First-principles data

Calculations on Sn5Te6 [C2/m] with HSE06 yield an enthalpy of formation of -0.23 eV atom⁻¹.

Calculations on O2Sc2Sr [I4/mmm] with PBEsol yield an enthalpy of formation of -2.29 eV atom⁻¹.

Calculations on Th2AsI2 [R-3m] with rev-vdW-DF2 yield an enthalpy of formation of -1.25 eV atom⁻¹.

With r²SCAN, we obtain for Bi2(SO4)3 [C2/c] an enthalpy of formation of -1.47 eV atom⁻¹. In the lab, Bi2(SO4)3 (phase not stated) shows a formation enthalpy of -608 kcal/mol (298 K).

Calculations on FOTi [P4/mmm] with r2SCAN+D4 yield an enthalpy of formation of -3.42 eV atom⁻¹.

Calculations on Al2Ca3O6 [I4/mmm] with r²SCAN yield an enthalpy of formation of -3.25 eV atom⁻¹. When Al2Ca3O6 (Pa-3) is measured, the formation enthalpy is -857.5 kcal/mol (298 K).

With r2SCAN+rVV10, we obtain for AsP2Sr3 [P-62m] an enthalpy of formation of -1.26 eV atom⁻¹.

With HSE06+D3, we obtain for Cu2SiTe4Zn [I-42m] an enthalpy of formation of -0.23 eV atom⁻¹.